Compound & Symmetry & System & Functional & Remark & Result \\
\hline
GaCuSeS & #24 & - & HSE06 + spin-orbit coupling & - & intrinsic σ/τ along the a axis at 900 K 0.00012 ×10¹⁸ per Ω m s; undoped electrical conductivity over relaxation time along the b axis at 900 K 0.00011 ×10¹⁸ per Ω m s; undoped electrical conductivity over relaxation time along the c axis at 900 K 0.00011 ×10¹⁸ per Ω m s \\
CuSrP & #194 & - & HSE06 + spin-orbit coupling & - & thermopower S (undoped, T = 300 K) 229 μV/K; thermopower S (undoped, T = 600 K) 135 μV/K; thermopower S (undoped, T = 900 K) 99 μV/K \\
BaSiB2O6 & #148 & T/K = 600 & r²SCAN & - & median heat-carrier MFP 3.5 nm; median group velocity vg of the heat carriers 3.4 km/s; κ-weighted median phonon relaxation time 1.1 ps \\
Ga2InF9 & #150 & electrons as charge carriers & r²SCAN + spin-orbit coupling & - & maximum S²σ/τ at 300 K 3.0 ×10¹⁰ W/(m K² s); maximum S²σ/τ at 600 K 8.3 ×10¹⁰ W/(m K² s); maximum S²σ/τ at 900 K 15 ×10¹⁰ W/(m K² s) \\
SnAg2F6 & #136 & electrons as charge carriers & r²SCAN + spin-orbit coupling & - & maximum S²σ/τ at 300 K 3.0 ×10¹⁰ W/(m K² s); maximum S²σ/τ at 600 K 8.5 ×10¹⁰ W/(m K² s); maximum S²σ/τ at 900 K 16 ×10¹⁰ W/(m K² s) \\
Cu3PSe2S2 & #31 & - & r²SCAN & - & Cu RMS displacement per axis at 298 K 0.124 Å; P RMS displacement per axis at 298 K 0.083 Å; Se RMS displacement per axis at 298 K 0.095 Å; S RMS displacement per axis at 298 K 0.092 Å \\
Ta2Ca3O8 & #88 & T/K = 600 & r²SCAN & - & κ_lat 1.5 W/m·K; monoisotopic lattice thermal conductivity 1.5 W/m·K; lattice thermal conductivity at a crystallite size of 100 nm 1.4 W/m·K; thermal diffusivity α (lattice only) 0.51 mm²/s; volumetric heat capacity at constant volume 2.93 MJ/(m³ K); anharmonic phonon linewidth as a percentage of phonon frequency (weighted by heat capacity) 7.9 \\
Co7Fe9 & #221 & - & GGA-PBEsol & - & ħω_p (majority spin) 5.3 eV; majority-spin density of states at the Fermi level 0.15 per eV per atom; EPC constant λ (majority spin) 0.072; transport e-ph coupling strength of majority-spin electrons 0.067; ωp for minority-spin electrons 2.5 eV; minority-spin density of states at the Fermi level 0.42 per eV per atom \\
beta-BiKSe2 & - & electrons as charge carriers & HSE06 + spin-orbit coupling & - & Seebeck coefficient at 900 K and a carrier concentration of 1e+18 cm⁻³ -504 μV/K; Seebeck coefficient at 900 K and a carrier concentration of 1e+19 cm⁻³ -318 μV/K; Seebeck coefficient at 900 K and a carrier concentration of 1e+20 cm⁻³ -144 μV/K \\
Nb3Y11O24 & #1 & - & r²SCAN & signs depend on the cell's orientation & piezoelectric stress coefficient e21 0.21 C m⁻²; piezoelectric stress coefficient e22 0.34 C m⁻²; piezoelectric stress coefficient e23 0.71 C m⁻²; piezoelectric stress coefficient e24 -0.04 C m⁻²; piezoelectric stress coefficient e25 -0.25 C m⁻²; piezoelectric stress coefficient e26 -0.34 C m⁻² \\
WTiN2 & #123 & XPS N 1s signal, reference: TiN, in space group 225 & r²SCAN & - & core-level binding energy referenced to the Fermi level 397.95 eV; BE shift 0.78 eV; initial-state component of the XPS chemical shift 0.88 eV; core-level shift due to final-state effects -0.11 eV \\
CaI2 & P-3m1 & - & r²SCAN+rVV10 & - & constant-volume specific heat (Cv, 298 K) 0.248 J/g·K \\